SevenNet-l3i5 (machine-learned potential) gives Sr2HfRuO6 (P4/mmm) (remark: without LO-TO splitting) a highest optical phonon frequency at Γ of 827 cm⁻¹.
r²SCAN gives In5AlP5As (P3m1) a volume per atom of 25.3 Å3/atom.